Computed values

r2SCAN+rVV10 gives CH4 on GaN(0001) terminated by a 3:1 mix of OH and H2O on the top Ga atoms (molecularly adsorbed at 0.95 per nm²) (remark: the slab has an unscreened polarization field; the surface is metastable, as it has a lower form) a shortest nonbonded C···H distance between adsorbate C and surface H of 2.46 Å and a largest change in C–H bond distance upon adsorption of 0.003 Å.